formula & symmetry & case & theory & mean distance to the nearest neighbour [Å] & distance between the film's outermost nuclei [Å] & shortest distance between two atoms [Å] \\
\hline
Mg2B & C2/m & (010) surface, 9.4 Å film & DFT-r2SCAN & 2.394 & 8.258 & 1.619 \\